First-principles data

formula, case, functional, remark, result
amorphous indium gallium oxide with an atomic In:Ga ratio of 1:1, "O atom (neighbours Ga at 1.84 Å (which has 4 O), In at 2.09 Å (5 O), Ga at 2.19 Å (5 O)), defect-free, melt-quenched sample 8, broadened by 1 eV, energy scale aligned to the experimental peak of ZnO", LAK with a full core hole on r2SCAN geometries, such values missed their lab check; a learned potential made the glass, O K-edge absorption onset at a cross section of 0.25 Mb 531.42 eV; center of mass of the O K-edge XAS spectrum between 528 and 548 eV 538.73 eV; O K-edge XAS peak position (1st of 5 peaks) 533.8 eV; energy of the 2nd of 5 maxima in the oxygen K-edge X-ray absorption spectrum 535.7 eV; O K-edge photoabsorption peak location (no. 3 of 5) 538.0 eV; position of the 4th of 5 absorption peaks at the O K edge 540.4 eV
non-crystalline In–Ga–Zn oxide with [In]:[Ga]:[Zn] = 1:4:1, "O atom (neighbours Ga at 1.91 Å (which has 5 O), Ga at 1.97 Å (6 O), Ga at 2.02 Å (5 O), Zn at 2.17 Å (5 O)), defect-free, melt-quenched sample 7, broadened by 1 eV, energy scale aligned to the experimental peak of ZnO", r2SCAN with half a core hole, such values missed their lab check; a learned potential made the glass, O K-edge absorption onset at a cross section of 0.25 Mb 532.49 eV; center of mass of the O K-edge XAS spectrum between 528 and 548 eV 539.51 eV; O K-edge XAS peak position (1st of 2 peaks) 535.4 eV; energy of the 2nd of 2 maxima in the oxygen K-edge X-ray absorption spectrum 540.5 eV
non-crystalline In–Ga–Zn oxide with [In]:[Ga]:[Zn] = 3:1:1, O atom (of those within 4 Å) whose 1s level changes most at an O vacancy (charge 0), r2SCAN with half a core hole, such values missed their lab check; a learned potential made the glass; some sites may ionize in a larger cell; some sites aren't minima in HSE06; some sites include a lasting rearrangement of the glass, "arithmetic mean of the oxygen K-edge onsets of the 6 sites whose bonding environment is 3 In (defined at 0.25 Mb, 1 eV spectral broadening, energy axis calibrated with the measured ZnO peak) 530.48 eV; average O K-edge XAS onset for the 4 atoms with 3 In and 1 Ga nearest neighbors (σ_abs = 0.25 Mb, 1 eV broadening, calibrated against the measured peak of ZnO) 531.47 eV; 3-site average of the K-shell photoabsorption threshold E_th of O in a coordination environment of 1 In, 1 Ga and 2 Zn (0.25 Mb crossing, 1 eV smearing, calibrated to the experimental ZnO peak position) 531.88 eV; O K-edge XAS centroid (528–548 eV, 1 eV broadening, calibrated to the measured ZnO peak, averaged over 31 sites) 538.53 eV; spectral centre of mass of the O K-edge absorption (528 to 548 eV, 1 eV smearing, calibrated using the measured peak of ZnO, minimum among 31 sites) 537.81 eV; centre of gravity of the oxygen K-edge X-ray absorption from 528 to 548 eV, with 1 eV broadening and the energy scale set by the measured ZnO peak, largest of 31 site values 539.07 eV"
amorphous Ga-Zn oxide (Ga:Zn = 1:2), "O atom (neighbours Zn at 1.85 Å (which has 4 O), Zn at 1.88 Å (4 O), Zn at 1.89 Å (4 O)), defect-free, quenched sample 7, 1 eV broadening, energy scale calibrated to ZnO's measured peak", r2SCAN with half a core hole, such values missed their lab check; a learned potential made the glass, O K-edge absorption onset at a cross section of 0.25 Mb 531.40 eV; center of mass of the O K-edge XAS spectrum between 528 and 548 eV 539.06 eV; O K-edge XAS peak position (1st of 2 peaks) 538.5 eV; energy of the 2nd of 2 maxima in the oxygen K-edge X-ray absorption spectrum 545.4 eV
amorphous Ga-Zn oxide (Ga:Zn = 1:1), "O atom (neighbours Ga at 1.86 Å (which has 4 O), Ga at 1.89 Å (4 O), Ga at 1.89 Å (4 O)), defect-free, quenched sample 6, 1 eV broadening, energy scale calibrated to ZnO's measured peak", r2SCAN with a full core hole, such values missed their lab check; a learned potential made the glass, O K-edge absorption onset at a cross section of 0.25 Mb 533.17 eV; center of mass of the O K-edge XAS spectrum between 528 and 548 eV 538.83 eV; O K-edge XAS peak position (1st of 2 peaks) 535.5 eV; energy of the 2nd of 2 maxima in the oxygen K-edge X-ray absorption spectrum 538.0 eV
a-InGaZnO4 (cooling rate 3 K/ps), "O atom (neighbours Ga at 1.83 Å (which has 4 O), Zn at 1.98 Å (4 O), Zn at 2.04 Å (5 O), In at 2.63 Å (6 O)), defect-free, melt-quenched sample 8, broadened by 1 eV, energy scale aligned to the experimental peak of ZnO", r2SCAN with a full core hole, such values missed their lab check; a learned potential made the glass, O K-edge absorption onset at a cross section of 0.25 Mb 532.07 eV; center of mass of the O K-edge XAS spectrum between 528 and 548 eV 538.52 eV; O K-edge XAS peak position (1st of 2 peaks) 534.6 eV; energy of the 2nd of 2 maxima in the oxygen K-edge X-ray absorption spectrum 538.1 eV
non-crystalline In–Ga–Zn oxide with [In]:[Ga]:[Zn] = 1:2:1, "O atom (neighbours Ga at 1.95 Å (which has 4 O), Ga at 1.95 Å (4 O), In at 2.25 Å (5 O), Zn at 2.32 Å (4 O); 1.58 Å from the defect) at an O vacancy (charge +2; the missing O was bonded to 1 In, 1 Ga and 1 Zn; nearest metals Ga at 1.9 Å, Zn at 2.1 Å, In at 3.0 Å, In at 3.1 Å and In at 3.4 Å), broadening width 1 eV, energies corrected to reproduce the experimental peak in ZnO", r2SCAN with half a core hole, such values missed their lab check; a learned potential made the glass; the structure isn't a minimum in HSE06; includes a lasting rearrangement of the glass, O K-edge absorption onset at a cross section of 0.25 Mb 531.94 eV; center of mass of the O K-edge XAS spectrum between 528 and 548 eV 538.42 eV; O K-edge XAS peak position (1st of 3 peaks) 534.5 eV; energy of the 2nd of 3 maxima in the oxygen K-edge X-ray absorption spectrum 537.5 eV; O K-edge photoabsorption peak location (no. 3 of 3) 542.4 eV
amorphous gallium zinc oxide with an atomic Ga:Zn ratio of 5:1, "O atom (neighbours Ga at 1.80 Å (which has 4 O), Ga at 1.82 Å (4 O), Zn at 1.97 Å (5 O)), defect-free, melt-quenched sample 7, broadened by 1 eV, energy scale aligned to the experimental peak of ZnO", r2SCAN with half a core hole, such values missed their lab check; a learned potential made the glass, O K-edge absorption onset at a cross section of 0.25 Mb 532.60 eV; center of mass of the O K-edge XAS spectrum between 528 and 548 eV 539.62 eV; O K-edge XAS peak position (1st of 3 peaks) 536.3 eV; energy of the 2nd of 3 maxima in the oxygen K-edge X-ray absorption spectrum 539.0 eV; O K-edge photoabsorption peak location (no. 3 of 3) 542.6 eV
amorphous In-Ga oxide (In:Ga = 2:1), "O atom (neighbours Ga at 1.99 Å (which has 5 O), In at 2.09 Å (4 O), In at 2.15 Å (5 O), In at 2.65 Å (6 O)), defect-free, quenched sample 4, rearranged to a lower form, 1 eV broadening, energy scale calibrated to ZnO's measured peak", LAK with a full core hole on r2SCAN geometries, such values missed their lab check; a learned potential made the glass, O K-edge absorption onset at a cross section of 0.25 Mb 530.64 eV; center of mass of the O K-edge XAS spectrum between 528 and 548 eV 538.29 eV; O K-edge XAS peak position (1st of 3 peaks) 532.7 eV; energy of the 2nd of 3 maxima in the oxygen K-edge X-ray absorption spectrum 534.5 eV; O K-edge photoabsorption peak location (no. 3 of 3) 539.8 eV
amorphous gallium zinc oxide with an atomic Ga:Zn ratio of 2:1, "O atom (of a hydroxyl; neighbours Ga at 1.88 Å (which has 4 O), Ga at 1.93 Å (5 O); H at 0.973 Å; 0.97 Å from the defect) at interstitial H (charge +1; as a hydroxyl; nearest metals Ga at 2.5 Å, Ga at 2.6 Å, Ga at 2.7 Å, Zn at 2.9 Å and Ga at 2.9 Å), broadening width 1 eV, energies corrected to reproduce the experimental peak in ZnO", LAK with a full core hole on r2SCAN geometries, such values missed their lab check; a learned potential made the glass; includes a lasting rearrangement of the glass, O K-edge absorption onset at a cross section of 0.25 Mb 534.72 eV; center of mass of the O K-edge XAS spectrum between 528 and 548 eV 539.83 eV; O K-edge XAS peak position (1st of 3 peaks) 536.2 eV; energy of the 2nd of 3 maxima in the oxygen K-edge X-ray absorption spectrum 537.6 eV; O K-edge photoabsorption peak location (no. 3 of 3) 545.8 eV
non-crystalline In–Ga–Zn oxide with [In]:[Ga]:[Zn] = 1:1:4, "O atom (neighbours Ga at 1.91 Å (which has 4 O), Ga at 1.98 Å (4 O), Zn at 2.03 Å (4 O), In at 2.29 Å (5 O); 3.05 Å from the defect) at an O vacancy (charge +2; the missing O was bonded to 2 In and 2 Zn; nearest metals Zn at 2.2 Å, Zn at 2.2 Å, Ga at 2.7 Å, In at 2.8 Å and In at 2.9 Å), broadening width 1 eV, energies corrected to reproduce the experimental peak in ZnO", LAK with a full core hole on r2SCAN geometries, such values missed their lab check; a learned potential made the glass, O K-edge absorption onset at a cross section of 0.25 Mb 532.41 eV; center of mass of the O K-edge XAS spectrum between 528 and 548 eV 538.61 eV; O K-edge XAS peak position (1st of 2 peaks) 534.7 eV; energy of the 2nd of 2 maxima in the oxygen K-edge X-ray absorption spectrum 539.2 eV
amorphous indium zinc oxide with an atomic In:Zn ratio of 1:5, "O atom (neighbours Zn at 1.84 Å (which has 3 O), Zn at 1.96 Å (4 O), Zn at 1.99 Å (3 O), Zn at 2.03 Å (4 O); 1.88 Å from the defect) at an O vacancy (charge 0; the missing O was bonded to 1 In and 4 Zn; nearest metals Zn at 1.7 Å, Zn at 1.7 Å, In at 2.3 Å, Zn at 2.3 Å and Zn at 2.4 Å), broadening width 1 eV, energies corrected to reproduce the experimental peak in ZnO", LAK with a full core hole on r2SCAN geometries, such values missed their lab check; a learned potential made the glass; it may ionize in a larger cell, O K-edge absorption onset at a cross section of 0.25 Mb 531.16 eV; center of mass of the O K-edge XAS spectrum between 528 and 548 eV 538.84 eV; O K-edge XAS peak position (1st of 2 peaks) 532.2 eV; energy of the 2nd of 2 maxima in the oxygen K-edge X-ray absorption spectrum 537.3 eV
amorphous gallium zinc oxide with an atomic Ga:Zn ratio of 1:5, hydroxyl's O at interstitial H (charge +1), r2SCAN with half a core hole, such values missed their lab check; a learned potential made the glass; some sites include a lasting rearrangement of the glass, "onset energy E_onset of the O K absorption edge at 0.25 Mb (average of 28 site values, 1 eV broadening, calibrated against the measured ZnO peak) 533.84 eV; minimum O K-edge absorption onset over 28 sites (cross-section threshold 0.25 Mb, 1 eV broadening, calibrated to the measured ZnO peak) 533.21 eV; O K-edge onset (σ = 0.25 Mb, 1 eV broadening, calibrated to expt. ZnO peak, max. of 28 sites) 534.42 eV; O K-edge NEXAFS onset scatter (1σ, N = 28 sites) 0.29 eV; average O K-edge XAS onset for the 5 atoms with 1 Ga and 2 Zn nearest neighbors (σ_abs = 0.25 Mb, 1 eV broadening, calibrated against the measured peak of ZnO) 534.01 eV; arithmetic mean of the oxygen K-edge onsets of the 19 sites whose bonding environment is 3 Zn (defined at 0.25 Mb, 1 eV spectral broadening, energy axis calibrated with the measured ZnO peak) 533.85 eV"
non-crystalline In–Ga–Zn oxide with [In]:[Ga]:[Zn] = 3:1:2, "O atom (of a hydroxyl; neighbours Zn at 1.92 Å (which has 4 O), Zn at 2.03 Å (5 O), Zn at 2.15 Å (4 O); H at 0.973 Å; 0.97 Å from the defect) at interstitial H (charge +1; as a hydroxyl; nearest metals Zn at 2.4 Å, Zn at 2.5 Å, Zn at 2.7 Å, Zn at 2.8 Å and Ga at 3.1 Å), broadening width 1 eV, energies corrected to reproduce the experimental peak in ZnO", r2SCAN with a full core hole, such values missed their lab check; a learned potential made the glass, O K-edge absorption onset at a cross section of 0.25 Mb 534.25 eV; center of mass of the O K-edge XAS spectrum between 528 and 548 eV 539.38 eV; O K-edge XAS peak position (1st of 2 peaks) 537.0 eV; energy of the 2nd of 2 maxima in the oxygen K-edge X-ray absorption spectrum 541.0 eV
non-crystalline In–Ga–Zn oxide with [In]:[Ga]:[Zn] = 2:1:3, "O atom (neighbours Ga at 1.98 Å (which has 5 O), Zn at 2.02 Å (6 O), In at 2.22 Å (5 O), In at 2.30 Å (6 O)), defect-free, melt-quenched sample 3, broadened by 1 eV, energy scale aligned to the experimental peak of ZnO", r2SCAN with a full core hole, such values missed their lab check; a learned potential made the glass, O K-edge absorption onset at a cross section of 0.25 Mb 531.69 eV; center of mass of the O K-edge XAS spectrum between 528 and 548 eV 538.50 eV; O K-edge XAS peak position (1st of 3 peaks) 533.1 eV; energy of the 2nd of 3 maxima in the oxygen K-edge X-ray absorption spectrum 535.3 eV; O K-edge photoabsorption peak location (no. 3 of 3) 539.3 eV
amorphous In-Ga oxide (In:Ga = 1:2), "O atom (of a hydroxyl; neighbours In at 2.22 Å (which has 6 O), In at 2.24 Å (7 O), In at 2.35 Å (6 O); H at 0.984 Å; 0.98 Å from the defect) at interstitial H (charge +1; as a hydroxyl; nearest metals Ga at 2.4 Å, In at 2.6 Å, In at 2.7 Å, In at 2.9 Å and Ga at 3.1 Å), 1 eV broadening, energy scale calibrated to ZnO's measured peak", LAK with a full core hole on r2SCAN geometries, such values missed their lab check; a learned potential made the glass, O K-edge absorption onset at a cross section of 0.25 Mb 533.37 eV; center of mass of the O K-edge XAS spectrum between 528 and 548 eV 539.47 eV; O K-edge XAS peak position (1st of 3 peaks) 536.3 eV; energy of the 2nd of 3 maxima in the oxygen K-edge X-ray absorption spectrum 539.2 eV; O K-edge photoabsorption peak location (no. 3 of 3) 545.3 eV